DFT results

Q: What does r2SCAN+rVV10 give for vanadium occupying one W lattice site in 2H-WSe2 (free-standing monolayer, ε_xx = ε_yy = +2%) (remark: not checked against measurements)?
A: The charge-neutral formation energy with respect to bcc vanadium and bcc tungsten is -0.35 eV.

Task: estimate the r2SCAN result for a Zn atom (bonded to 4 O at 1.98 to 2.10 Å) in low-density a-InGaZnO4 (ρ = 4.75 g/cm³) (sample 7, generated by quenching, no defect introduced) (remark: such values missed their lab check; a learned potential made the glass).
Answer: ⁶⁷Zn quadrupolar coupling constant C_Q 13.4 MHz and electric-field-gradient (EFG) asymmetry η 0.68

Task: estimate the TASK on r2SCAN geometries result for 3C-SiC (F-43m) at a substitutional N doping level of 4.5×10²⁰/cm³ (0.926% of C sites) (neutral dopants arranged periodically, fixed undoped r2SCAN cell, without spin-orbit interaction) (remark: not checked against measurements).
Answer: electron Fermi energy (E_F − E_c) from the unperturbed host band structure at the same carrier concentration 0.324 eV and N(E_F) of the undoped host with rigid bands filled to the same electron concentration 2.2e+21 per eV per cm³

Q: What does HISS give for the point defect Se_N in beta-N4Si3 (at the N site with 3 Si neighbors (average distance 1.73 Å), spin moment 0 μB in the +1 charge state and 1 μB in the 0 charge state, with the +1 charge state in a metastable structure) (remark: one charge is never the lowest (negative U); one vibration describes it poorly; such values missed their lab check)?
A: The Huang–Rhys S of the final charge state +1 after a vertical transition at the geometry of charge state 0 is 61, the ħω_eff, charge state q = +1, along the +1/0 configuration coordinate is 42 meV, the ħω_eff, charge state q = 0, along the +1/0 configuration coordinate is 35 meV and the spectral width of the emission at T = 0 K (h⁺ capture, initial q = 0) is 0.62 eV.

Task: estimate the r2SCAN+rVV10 result for the reaction O-H* + IiPr → O* and (IiPr·H)* (IiPr = 1,3-diisopropylimidazol-2-ylidene) on amorphous SiO2 film surface with an areal OH density of 4.1/nm² (1.45 nm² surface unit cell) (remark: not checked against measurements; one patch of a glass that a learned potential made; the reference surface relaxed to a lower form; the slab has a lower form).
Answer: energy of the adsorbed products relative to the separated reactants -2.43 eV

Q: What does LAK give for Al on Pt's site in a stack of monoclinic HfO2(010) between Pt(111) electrodes (site in the electrode's interface layer (interface 1), CN(O) = 1, CN(Pt) = 9, 9.4×10¹³ cm⁻²) (remark: one site in one model; run without spin; not checked against measurements)?
A: The formation energy at the electrode's Fermi level (against fcc Al and fcc Pt) is -3.09 eV.

Q: What does transition-state theory on r2SCAN+rVV10 give for the reaction Si-H* + SiCl4 → Si-SiCl3* + HCl on silicon (100) surface, 2×1 dimer reconstruction, with one hydrogen atom on each dimer atom (lateral cell area 1.18 nm², under 10 Pa of gas) (remark: this method missed its lab check on sticking probabilities; an upper limit; other bonds change too; with estimated vibrations)?
A: The log10 of the prefactor of the reaction from the adsorbed state in s⁻¹ at 250 °C is 12.0 and the log10(k/s⁻¹) from the adsorbed state at 250 °C is -6.9.

Task: estimate the G0W0@r2SCAN + r2SCAN relaxation energies result for the point defect P_i in N2OSi2 (#36) (remark: a lower state may be missing; the host's gap may be too narrow; not converged with the cell's size; not checked against measurements).
Answer: charge-state transition level (+/0) referenced to the VBM 3.10 eV and charge-state transition level (0/-) referenced to the VBM 4.07 eV